Calculated properties

Formula & Space group & Method & Volume per atom [Å³ per atom] \\
\hline
HgGa2Se3 & P2_1/m & r2SCAN+D4 & 30.3 \\